{"compound": "CH2 on Si-precovered (15.7 nm⁻²), Si-terminated TaSi2(10-12)", "system": "supercell area of 1.53 nm²", "method": "rev-vdW-DF2", "remark": "the layer has a lower arrangement that the search missed; the layer is metastable", "shortest bond from adsorbate C to surface Si [Å]": 1.90, "C-H bond length within the adsorbate [Å]": 1.10}
{"compound": "CH2CHCCH adsorbed on the (131) surface of C54-phase TiSi2 with mixed Si/Ti termination (lattice parameters a < b < c)", "method": "rev-vdW-DF2", "shortest bond from adsorbate C to surface Si [Å]": 1.89, "shortest bond from adsorbate C to surface Ti [Å]": 2.12, "longest C-H bond length within the adsorbate [Å]": 1.13, "longest C-C bond length within the adsorbate [Å]": 1.49}